Calculated properties

[r2SCANh] Al₂Ga₂Sb₃As in P4̄m2: calculated Eg^dir = 1.13 eV, calculated Eg^SOC = 0.92 eV, density = 4.83 g/cc, formation energy with respect to competing phases = 27 meV per atom
[r2SCAN+rVV10] Cs4Mg7In2Sn2Sb12 in P23: density = 4.68 g/cc, atomization energy per atom = 2.69 eV atom⁻¹, Fermi-level density of states = 0.045 per eV per atom
[r2SCAN+rVV10] Sn3SbAs2 in I4/mmm, (001) surface: surface energy per unit area = 0.5 J/m^2
[hybrid DFT (HSE06)] wurtzite AlAs, temperature: 300: lattice thermal conductivity along the c axis at room temperature (BTE, HSE06) = 79.58 W/m·K [measured: AlAs (zincblende, F-43m): thermal conductivity 80 W/(m K)]
[DFT (r2SCAN)] MoNb₂Zr₃O in Fd3̄m, spin-orbit: if heavy: logarithmic moment ω_log of the Eliashberg spectral function at the r2SCAN level, after any spin-orbit correction = 19.3 meV, London magnetic penetration depth of the defect-free crystal (r2SCAN plus any SOC correction) = 104 nm, ξ0 (clean limit, r2SCAN + any SOC correction) = 171 nm, r2SCAN pairing gap variation over the Fermi surface, with spin-orbit correction if any = 48 %, λ⟨ω²⟩ (r2SCAN, with any SOC correction) = 235 meV²
[r2SCAN+U] FeRbO₂ in P2₁2₁2₁: E_f = -1.8 eV atom⁻¹
[hybrid DFT (HSE06)] InPtAs in F4̄3m: calculated Eg = 0.0 eV
[r2SCAN+rVV10] InPF₆ in Pa3̄: total magnetic moment per atom = 0.0 Bohr magnetons per atom
[r2SCAN, at 300 K with vibrations] ScAsO4 in Cmmm: mean atomic volume at room temperature (r²SCAN, lattice vibrations included) = 10.66 Å³/atom
[Boltzmann equation in the hybrid HSE06] TaCuAgCsTe₄ in Ama2, temperature: 300: directionally averaged HSE06 κL at room temperature = 0.23 W/m·K, smallest principal value of the HSE06 BTE lattice thermal conductivity tensor at room temperature = 0.13 W/m·K, κph anisotropy ratio (max/min, 300 K, HSE06-BTE) = 2.71, mean frequency-normalised phonon linewidth at room temperature from HSE06 Boltzmann transport = 5.55 %, proportion of lattice thermal conductivity due to interband phonon tunnelling at room temperature (Boltzmann transport, HSE06) = 27.38 %
[HSE06+D3] PbSn2S6 in P-31m: total magnetic moment per atom = 0.0 Bohr magnetons per atom
[DFT (r2SCAN)] Pd₂YB₂C in I4/mmm: bulk elastic modulus = 183 GPa